| Compound | Case | Theory | Remark | Harmonic frequency ω [cm⁻¹] |
|---|---|---|---|---|
| low-cristobalite SiO2(101) (single-silanol coverage: 4.9 nm⁻²) | band of the O-H stretch of hydrogen-bonded OH bonded to Si (the lower in wavenumber of 2 such; one mode per cell) at the reacting site after the step Mg-O-H* + Hf(NMe2)4 → Mg-O-Hf(NMe2)3* + HNMe2 (earlier: MgCp2 binds at O-H and loses Cp as CpH, then H2O replaces the grafted group's Cp with OH, releasing CpH), in-plane cell area of 1.6 nm² | rev-vdW-DF2 | such values missed their lab check in r2SCAN+rVV10; the product may have lower forms | 2670 |